Simulation summary

[PBEsol] In2Al2BAs5 [Cm, monoclinic], biaxially strained by -2% in the (001) plane: energy relative to the unstrained cell = 6.802 meV/atom, mean in-plane stress, positive in tension = -2.440 GPa
[r2SCAN] ordered Ga0.5Al0.5Sb [Cm, monoclinic], uniaxial strain ∥ [010]: -1.5%: volume = 29.0 Å³/atom